Simulation summary

rVV10 predicts that a LaRhSi₃(100) slab (I4mm) (12.7 Å film) (remark: doubtful: it includes the strain energy of another functional's geometry) has a specific surface energy of 1.2 J/m2.
DFT-PBEsol gives a Cu atom occupying a Ga lattice site (Cu(Ga)) in V₆GaSi (Pm3̄) (1 in 4) a substitution energy E_sub of 1.1 eV.